First-principles data

[DFT (r2SCAN)] HfPdGa (P-62m): shortest Pd–Ga distance = 2.58 Å, shortest Hf–Pd distance = 2.80 Å
[r²SCAN+rVV10] RbMgIn2Cl5 (Immm, No. 71): shortest Mg–Cl distance = 2.42 Å, shortest In–Cl distance = 3.08 Å, shortest Rb–Cl distance = 3.53 Å
[DFT (r2SCAN)] K3Hg2CdF9 (P-3m1, No. 164): shortest Cd–F distance = 2.19 Å, shortest Hg–F distance = 2.25 Å, shortest K–F distance = 2.90 Å
[DFT (r2SCAN)] HfZr2C2 (Immm, No. 71): shortest Zr–C distance = 2.27 Å, shortest Hf–C distance = 2.33 Å